Crystal & Symmetry & System & Theory & Calculated band gap [eV] & experiment \\
\hline
AlC3Nb4 MAX phase & - & -0.75% strain applied along the [1-100] axis & r²SCAN & 0.0 & unstrained AlC3Nb4 (Ti4AlN3 type, P63/mmc): band gap 0 eV (metallic, no gap) \\
Pb2TiSnO6 & I4mm & at 6 GPa & GGA-PBEsol & 2.4 & - \\